DFT results

C22H14N2 [P21/c, #14], at 2 GPa / optB86b-vdW / reciprocal of the direction-averaged inverse hole effective mass: 2.031 m₀
brookite (TiO2) / PBEsol / reciprocal of the direction-averaged inverse hole effective mass: 1.464 m₀ [measured: TiO2 (anatase, I41/amd): hole mass = 0.8 m_e (298 K)]